DFT results

formula; symmetry; system; functional; remark; result
LaYInGa; P4mm; (110) surface, 7.8 Å film; DFT-LDA; -; near-Fermi-level density of states (DOS, window half-width ≈ 0.2 eV) 1.208 states/eV per atom
monoclinic Al2 Au8 Mg1; C2/m; (001)-oriented surface, 12.4 Å thick layer; WC; -; near-Fermi-level density of states (DOS, window half-width ≈ 0.2 eV) 0.271 states/eV per atom
SrAuCuGe2; I-4m2; (100) surface, 10.9 Å film; DFT (PBEsol); doubtful; near-Fermi-level density of states (DOS, window half-width ≈ 0.2 eV) 0.498 states/eV per atom
MgIr2Sn2; -; (10-10) film, about 12 Å thick (on the ordered crystal's own axes); mTASK; -; near-Fermi-level density of states (DOS, window half-width ≈ 0.2 eV) 0.392 states/eV per atom
Fe2PtPdNi2; P4/mmm; (110) surface, 5.6 Å film; HSE06 hybrid DFT; -; "near-Fermi-level density of states (DOS, window half-width ≈ 0.2 eV) 0.298 states/eV per atom; maximum local spin moment 3.470 μB"
trigonal C3 Nb1 Ta2; P-3m1; (10-10)-oriented surface, 8.2 Å thick layer; r2SCAN meta-GGA; -; near-Fermi-level density of states (DOS, window half-width ≈ 0.2 eV) 0.306 states/eV per atom
tetragonal Hf4 N5 Ti1; I4/m; (001)-oriented surface, 4.5 Å thick layer; HSE06 hybrid DFT; -; near-Fermi-level density of states (DOS, window half-width ≈ 0.2 eV) 0.446 states/eV per atom
hexagonal Mn1 Sb1 Ti1; P63/mmc; -; DFT-LDA; doubtful; "near-Fermi-level density of states (DOS, window half-width ≈ 0.2 eV) 1.044 states/eV per atom; spin polarization P close to the Fermi level -27.72 %; maximum local spin moment 2.857 μB"
tetragonal Fe1 Ta1 Zr2; P4mm; -; r2SCAN meta-GGA; -; "near-Fermi-level density of states (DOS, window half-width ≈ 0.2 eV) 0.854 states/eV per atom; average electron speed at the Fermi level 2.853 10⁵ m/s; spin polarization P close to the Fermi level -13.22 %; maximum local spin moment 1.788 μB"
Hf1 Mo1 Zr1; -; (100) thin film, approximately 8 Å thick, with Nb on the outermost Zr sites; vdW-DF3-opt2; -; near-Fermi-level density of states (DOS, window half-width ≈ 0.2 eV) 1.262 states/eV per atom
rhombohedral Pd4 Sn1 Y2; R-3m; -; DFT (PBEsol); -; "near-Fermi-level density of states (DOS, window half-width ≈ 0.2 eV) 0.446 states/eV per atom; G_Hill 30.08 GPa; Young's modulus E in the Hill approximation 82.64 GPa; C11 182.8 GPa; C12 128.2 GPa; C13 80.19 GPa"
N3 Sc2 Zr1; -; (001) thin film, ~10 Å thick ({110} of the parent cubic lattice), outermost Sc replaced by Y; r2SCAN meta-GGA; -; near-Fermi-level density of states (DOS, window half-width ≈ 0.2 eV) 0.400 states/eV per atom
tetragonal Gd1 Pt2 Si2; P4/nmm; -; DFT (PBEsol); -; "near-Fermi-level density of states (DOS, window half-width ≈ 0.2 eV) 0.544 states/eV per atom; spin polarization P close to the Fermi level -9.25 %; maximum local spin moment 6.998 μB"
monoclinic Ga1 Ni4 Ta1; C2/m; (010)-oriented surface, 3.9 Å thick layer; r2SCAN meta-GGA; -; near-Fermi-level density of states (DOS, window half-width ≈ 0.2 eV) 1.226 states/eV per atom
Cd1 Lu1; -; (110) thin film, approximately 13 Å thick, with Hg on the outermost Cd sites; HSE06 hybrid DFT; -; near-Fermi-level density of states (DOS, window half-width ≈ 0.2 eV) 0.460 states/eV per atom
rhombohedral S2 Se1 Y4; R-3m; (10-11)-oriented surface, 13.3 Å thick layer; BEEF-vdW; -; near-Fermi-level density of states (DOS, window half-width ≈ 0.2 eV) 0.706 states/eV per atom